Computed values

| compound | space group | system | method | remark | result |
|---|---|---|---|---|---|
| HfTiF$_{6}$ | Fm$\bar{3}$m, #225 | $\mathrm{La_{Hf}}$, substituted fraction x = 1/4 | PBEsol | - | lattice parameter a 8.131 Å; average nearest-neighbor distance at the 6-coordinate dopant site 2.290 Å; ΔV/V (per-atom volumes) -0.161 % |
| TiSnTaSe6 | P3m1 | As substituting for Se (site 6 of 6), 1 in 24 | r2SCAN+D3(BJ) | - | lattice parameter a 3.628 Å; length of lattice vector c 18.44 Å; average nearest-neighbor distance at the 3-coordinate dopant site 2.564 Å; ΔV/V (per-atom volumes) -0.135 % |
| BaMnGa$_{3}$ | P4/mmm, #123 | $\mathrm{Ge_{Ga}}$, substituted fraction x = 1/18 | r2SCAN | doubtful: the k-mesh, or the interpolation on it, may be too coarse | lattice parameter a 4.823 Å; length of lattice vector c 4.805 Å |
| InAl$_{5}$As$_{6}$ | P$\bar{4}$m2, #115 | $\mathrm{Ge_{Al}}$ (site 2 of 3), Ge doping level: 10% | r2SCAN | - | lattice parameter a 4.084 Å; length of lattice vector c 17.24 Å; average nearest-neighbor distance at the 4-coordinate dopant site 2.542 Å; ΔV/V (per-atom volumes) 1.039 % |
| Mg2PdAu4Zn | P4/mmm | Hg substituting for Au, 1 in 16 | r2SCAN | - | lattice parameter a 4.238 Å; length of lattice vector c 7.400 Å; average nearest-neighbor distance at the 12-coordinate dopant site 2.914 Å; ΔV/V (per-atom volumes) 0.718 % |
| In2Al3As4Sb | I-4m2 | S substituting for As (site 2 of 2), 1 in 12 | r2SCAN | - | lattice parameter a 4.200 Å; length of lattice vector c 29.80 Å; average nearest-neighbor distance at the 4-coordinate dopant site 2.571 Å; ΔV/V (per-atom volumes) 0.068 % |
| Cu$_{2}$BSe$_{3}$ | Cmc2$_{1}$, #36 | - | r2SCAN | - | lattice parameter a 11.06 Å; b-axis lattice constant 6.455 Å; length of lattice vector c 6.082 Å; mass per unit volume 5.736 g cm⁻³; ⟨d$_{NN}$⟩ 2.154 Å; separation of the closest pair of atoms 2.049 Å |
| Sc$_{4}$CNO$_{2}$ | I4/mmm, #139 | - | r2SCAN | - | lattice parameter a 4.522 Å; length of lattice vector c 8.971 Å; mass per unit volume 4.307 g cm⁻³; ⟨d$_{NN}$⟩ 2.243 Å; separation of the closest pair of atoms 2.243 Å |
| MgCo$_{2}$B$_{2}$ | I4/mmm, #139 | $\mathrm{Li_{Mg}}$, substituted fraction x = 1/5 | r2SCAN | - | lattice parameter a 3.428 Å; length of lattice vector c 8.108 Å; average nearest-neighbor distance at the 16-coordinate dopant site 2.626 Å; ΔV/V (per-atom volumes) -0.832 % |
| HfNi$_{2}$Si$_{2}$ | I4/mmm, #139 | - | r2SCAN | - | lattice parameter a 3.722 Å; length of lattice vector c 9.606 Å |
| Hf$_{2}$SnS$_{2}$Se$_{4}$ | P3m1, #156 | $\mathrm{As_{Se}}$ (site 2 of 4), substituted fraction x = 1/16 | r2SCAN+D3(BJ) | - | lattice parameter a 3.729 Å; length of lattice vector c 18.22 Å; average nearest-neighbor distance at the 3-coordinate dopant site 2.639 Å; ΔV/V (per-atom volumes) -0.758 % |
| CaPtGe | P21/c | - | r2SCAN | - | lattice parameter a 6.051 Å; b-axis lattice constant 5.926 Å; length of lattice vector c 7.861 Å; mass per unit volume 8.211 g cm⁻³; ⟨d$_{NN}$⟩ 2.604 Å; interaxial angle β in the conventional cell 118.0 ° |
| Ta2PdSe6 | C2/m | As substituting for Se (site 3 of 3), 1 in 30 | r2SCAN+D3(BJ) | - | lattice parameter a 12.52 Å; b-axis lattice constant 3.379 Å; length of lattice vector c 10.50 Å; average nearest-neighbor distance at the 3-coordinate dopant site 2.628 Å; ΔV/V (per-atom volumes) -0.107 % |
| germanium-III | - | $\mathrm{Te_{Ge}}$ (site 2 of 2), Te doping level: 2.08% | r2SCAN | - | lattice parameter a 5.978 Å; length of lattice vector c 7.165 Å; average nearest-neighbor distance at the 4-coordinate dopant site 2.871 Å; ΔV/V (per-atom volumes) 1.927 % |
| β-aluminium titanate | - | $\mathrm{Mn_{Ti}}$, substituted fraction x = 1/6 | HSE06 | - | lattice parameter a 3.596 Å; b-axis lattice constant 9.319 Å; length of lattice vector c 9.584 Å; average nearest-neighbor distance at the 6-coordinate dopant site 1.907 Å; ΔV/V (per-atom volumes) -0.630 % |
| zinc molybdate | P2$_{1}$/c, #14 | $\mathrm{Nb_{Mo}}$, substituted fraction x = 1/4 | PBEsol | - | lattice parameter a 5.998 Å; b-axis lattice constant 10.29 Å; length of lattice vector c 11.86 Å; average nearest-neighbor distance at the 4-coordinate dopant site 1.835 Å; ΔV/V (per-atom volumes) 1.313 % |